Simulation summary

| Crystal | Symmetry | System | Method | Remark | Result |
|---|---|---|---|---|---|
| W₃MoCo₂ | Fmm2, No. 42 | on the lattice of Nb3MoCo2 | rSCAN | - | electronic density of states near the Fermi level (within about 0.2 eV) 0.940 states/eV per atom |
| Sc2Te | I4/mmm | -1.5% biaxial strain in the (001) plane | BEEF-vdW | - | electronic density of states near the Fermi level (within about 0.2 eV) 0.928 states/eV per atom; energy relative to the unstrained structure 3.974 meV atom⁻¹; mean in-plane normal stress in the tension-positive convention -1.914 GPa |
| Zr2Cu2GeSiP2 | P-4m2 | - | DFT (LDA) | - | electronic density of states near the Fermi level (within about 0.2 eV) 0.154 states/eV per atom |
| RbAgAlF6 | C2 | on the lattice of RbAgGaF6 | DFT-r2SCAN | doubtful: the average over energy may be far from the value at the Fermi level itself, and can even change the other way | electronic density of states near the Fermi level (within about 0.2 eV) 0.618 states/eV per atom |
| Ti₂CO | P4/mmm, No. 123 | - | r2SCAN-L | - | electronic density of states near the Fermi level (within about 0.2 eV) 0.472 states/eV per atom; average band velocity magnitude at EF 5.373 10⁵ m/s |
| Ga₂AsBi | R3m, No. 160 | - | DFT-HSE06 | - | electronic density of states near the Fermi level (within about 0.2 eV) 0.038 states/eV per atom |
| Ca₂YS₃ | P3̄m1, No. 164 | +1.5% uniaxial strain along [0001] | DFT-r2SCAN | - | electronic density of states near the Fermi level (within about 0.2 eV) 0.217 states/eV per atom; energy relative to the unstrained structure 1.550 meV atom⁻¹; stress along the uniaxial loading direction (positive for tension) 1.505 GPa |
| Be₅Zr | P6/mmm, No. 191 | - | rSCAN | - | electronic density of states near the Fermi level (within about 0.2 eV) 0.262 states/eV per atom |
| Sn5Si2C | P3m1 | at 4 GPa | optB86b-vdW | - | electronic density of states near the Fermi level (within about 0.2 eV) 0.277 states/eV per atom |
| MoPt₃ | P6₃/mmc, No. 194 | - | DFT-r2SCAN | - | electronic density of states near the Fermi level (within about 0.2 eV) 0.670 states/eV per atom |
| ZrCoPtZn | F4̄3m, No. 216 | on the lattice of ZrCoNiZn | rSCAN | - | electronic density of states near the Fermi level (within about 0.2 eV) 0.286 states/eV per atom; average band velocity magnitude at EF 4.881 10⁵ m/s; spin polarization ratio near the Fermi energy 89.12 %; largest on-site spin moment 1.224 Bohr magnetons |
| Nb₃CrMo₄ | P4/mmm, No. 123 | - | AM05 | - | electronic density of states near the Fermi level (within about 0.2 eV) 0.573 states/eV per atom |
| Hf₃C₂N | I4/mmm, No. 139 | - | DFT-r2SCAN | - | electronic density of states near the Fermi level (within about 0.2 eV) 0.181 states/eV per atom; ħω_p (directional average) 5.787 eV; Drude ħω_p (ab-plane component) 5.859 eV; unscreened plasma frequency along c 5.640 eV; direction-averaged ρλ 13.68 10⁻¹⁶ Ω m²; basal-plane ρλ 13.36 10⁻¹⁶ Ω m² |
| MoVSe2Te2 | P3m1 | - | r2SCAN+rVV10 | - | electronic density of states near the Fermi level (within about 0.2 eV) 0.138 states/eV per atom; spin polarization ratio near the Fermi energy 34.94 %; largest on-site spin moment 1.132 Bohr magnetons |
| Tl₂SnSTe₂ | P3m1, No. 156 | - | DFT (LDA) | - | electronic density of states near the Fermi level (within about 0.2 eV) 0.662 states/eV per atom |
| CoGeN2 | P63/mmc | - | DFT-r2SCAN | - | electronic density of states near the Fermi level (within about 0.2 eV) 0.669 states/eV per atom |
| Au₅AgAl | P4/mmm, No. 123 | - | DFT (LDA) | doubtful | electronic density of states near the Fermi level (within about 0.2 eV) 0.309 states/eV per atom |
| Ti₄CuC₂Sb | P6̄m2, No. 187 | - | DFT-r2SCAN | - | electronic density of states near the Fermi level (within about 0.2 eV) 0.672 states/eV per atom |
| PtGe | P4/nmm | - | optB88-vdW | - | electronic density of states near the Fermi level (within about 0.2 eV) 0.203 states/eV per atom |
| MoPd₃ | P6₃/mmc, No. 194 | - | DFT (LDA) | - | electronic density of states near the Fermi level (within about 0.2 eV) 0.871 states/eV per atom |
| CaCuB | P-6m2 | - | DFT-r2SCAN | - | electronic density of states near the Fermi level (within about 0.2 eV) 0.687 states/eV per atom; ħω_p (directional average) 6.420 eV; Drude ħω_p (ab-plane component) 7.568 eV; unscreened plasma frequency along c 3.016 eV; direction-averaged ρλ 8.186 10⁻¹⁶ Ω m²; basal-plane ρλ 6.333 10⁻¹⁶ Ω m² |
| Zr2CN | Pmmn | - | HISS | - | electronic density of states near the Fermi level (within about 0.2 eV) 0.159 states/eV per atom |
| Hg₂Al | Cmmm, No. 65 | - | r2SCAN+D3(BJ)-ATM | - | electronic density of states near the Fermi level (within about 0.2 eV) 0.374 states/eV per atom |
| Hf₂GaSb₃ | P4̄m2, No. 115 | at 1.5 GPa | DFT-PBEsol | - | electronic density of states near the Fermi level (within about 0.2 eV) 0.363 states/eV per atom |
| Ca₂Ga₃Al | Cm, No. 8 | - | DFT-r2SCAN | - | electronic density of states near the Fermi level (within about 0.2 eV) 0.291 states/eV per atom; ħω_p (directional average) 3.271 eV; direction-averaged ρλ 28.62 10⁻¹⁶ Ω m² |
| Sc4CB | P2/m | - | DFT-HSE06 | - | electronic density of states near the Fermi level (within about 0.2 eV) 0.628 states/eV per atom |
| Hf₂TaN | Cmmm, No. 65 | - | optB86b-vdW | - | electronic density of states near the Fermi level (within about 0.2 eV) 0.436 states/eV per atom |
| YPtAu₂ | I4/mmm, No. 139 | - | DFT-HSE06 | - | electronic density of states near the Fermi level (within about 0.2 eV) 0.297 states/eV per atom; average band velocity magnitude at EF 7.435 10⁵ m/s |
| CaNi2B2 | C2/c | - | r2SCAN+rVV10 | - | electronic density of states near the Fermi level (within about 0.2 eV) 0.232 states/eV per atom |
| Si2Ge3C | Imm2 | - | DFT-PBEsol | - | electronic density of states near the Fermi level (within about 0.2 eV) 0.051 states/eV per atom; isotropic shear modulus μ (Hill approximation) 69.24 GPa; E_Hill 168.7 GPa; polycrystalline Poisson's ratio ν (Hill average) 0.218; HV (empirical estimate) 10.46 GPa; speed of sound (longitudinal, polycrystalline) 6.565 km/s |
| Si₃Se₄ | C2/m, No. 12 | - | DFT-r2SCAN | - | electronic density of states near the Fermi level (within about 0.2 eV) 0.276 states/eV per atom |
| LiCuH | P4/mmm, No. 123 | - | optB88-vdW | - | electronic density of states near the Fermi level (within about 0.2 eV) 0.229 states/eV per atom; average band velocity magnitude at EF 8.196 10⁵ m/s; ħω_p (directional average) 6.826 eV; Drude ħω_p (ab-plane component) 7.218 eV; unscreened plasma frequency along c 5.964 eV; direction-averaged ρλ 9.244 10⁻¹⁶ Ω m² |